Simulation summary

Q: What does r²SCAN+rVV10 give for the MgAu(110) (Pm-3m)/PbTiO3(100) (P4mm) interface (remark: this method failed a lab check: work of separation)?
A: The work of separation W_sep is 1.26 J/m^2.